Simulation summary

## Pt4Zn2InGa in Amm2
PET-OMAD-S (machine-learned potential) results
remark: doubtful: the cell and its end members may not have kept one structure
energy of mixing from Pt4Zn3Ga and Pt4In3Ga in the I4/mmm structure: 29.09 meV/atom

## Pt8ZnIn5Ga2 in Amm2
PBEsol results
remark: doubtful: the cell and its end members may not have kept one structure
energy of mixing from Pt4Zn3Ga and Pt4In3Ga in the I4/mmm structure: 12.61 meV/atom